LDA+U, by the generalised Bloch theorem predicts that MnFeIn₂O₆ in R3m, No. 160 has a spin-spiral wavelength λ (generalised Bloch theorem) of 10 Å.